First-principles data

We ran r2SCAN+D3(BJ)-ATM on the (110) facet of CaYRh$_2$ (space group P4/mmm) (film thickness 9.5 Å) and found that its work function is 3.36 eV. We ran PBEsol on a neutral vacancy on the Fe sublattice (site 2 of 3) in Li$_4$NbFe$_3$O$_{12}$ (space group P2) (40-atom host supercell, chemical potentials taken from the elemental phases) (remark: not the ground state) and found that its energy of formation is 9.67 eV. When epsilon-In$_2$S$_3$ is calculated with HSE06, the computed widest gap in the density of states around E$_F$ is 1.435 eV and the computed energy of the lowest unoccupied state relative to the highest occupied state is 1.435 eV. Experiment gives In2S3 (I41/amd) a band gap of 2.1 eV. We ran LAK on the (001) facet of CrSi$_2$ (space group Fddd) (film thickness 10.5 Å) and found that its work function is 4.10 eV. Measurements on CrSi2 (C40, P6222) find a work function of 3.9 eV. When Zn substituting for Au in NaAuGe (space group Imm2) (1 in 8) is calculated with r2SCAN, the density of states within about 0.4 eV of the Fermi energy is 0.240 states/eV per atom. We ran PBEsol on CaMg$_2$Ir (space group Cmcm) (remark: without LO-TO splitting) and found that its ω$_{max}$(Γ) is 292 cm^-1. We ran AM05 on a Ti-on-Pt substitution in Pt$_2$B (space group P6$_3$/mmc) (1-in-16 replacement) and found that its density of states within about 0.4 eV of the Fermi energy is 0.511 states/eV per atom. We ran HSE06 on NaLiTiF$_6$ (space group P312) and found that its computed E$_{gap}$ is 7.08 eV. When HfCr2Al5 (space group C2/m) is calculated with HSE06, the density of states within about 0.4 eV of the Fermi energy is 0.380 states/eV per atom. When a neutral Co-on-W antisite in W2CoPt (space group I4/mmm) (36-atom cell, from the pure elements) is calculated with r2SCAN, the energy of formation is -0.46 eV. When a (001)-oriented slab of CsLiPbSe$_2$ (thickness ≈ 10 Å, indices referred to the ordered cell, K substituted for the outermost Cs) is calculated with r2SCAN, the ionization potential is 4.42 eV. When an Ag-on-Pt substitution in Mg$_4$IrPtAl$_2$ (space group P-6m2) (1-in-4 replacement) is calculated with PET-MAD-S 1.6 (machine-learned potential), the substitutional energy is 2.50 eV. We ran GAM on a neutral H interstitial in PtNi3 (space group Cmmm) (32-atom cell, Ni-rich) (remark: doubtful: it includes the strain energy of another functional's geometry) and found that its energy of formation is 0.48 eV. We ran PBEsol on the (010) surface of Sc6Au5Ga (space group Cmmm) (14.3 Å film) and found that its work function is 3.76 eV. We ran N12 on a Na-on-Sr substitution in SrAl$_4$O$_7$ (space group C2/c) (1-in-4 replacement) and found that its total spin magnetic moment of the cell is 1 Bohr magnetons and its largest on-site spin moment is 0.467 Bohr magnetons. When the (100) facet of Pr$_2$CuO$_4$ (space group I4/mmm) (film thickness 9.8 Å) is calculated with PBEsol, the magnetization M is 0.48 μB per atom.